DFT results

Q: What does rev-vdW-DF2//r²SCAN+rVV10 give for a neutral Sb atom on As's site in clean GaAs(001)-c(4×4)β, strained by −3.0% in its plane (surface cell area 1.20 nm²) (remark: r2SCAN+rVV10 missed its lab check)?
A: The ΔE_seg from layer 8 to the top layer (negative values favour segregation) is -0.87 eV, the segregation energy from the eighth atomic layer to the second atomic layer (a fourfold site next to two anions) (negative if favourable) is -0.40 eV, the segregation energy from the eighth atomic layer to the second atomic layer (a threefold site next to one anion) (negative if favourable) is -0.54 eV, the ΔE_seg from layer 8 to layer 4 (negative values favour segregation) is -0.15 eV and the E_seg(8→6) (negative = favourable) is 0.02 eV.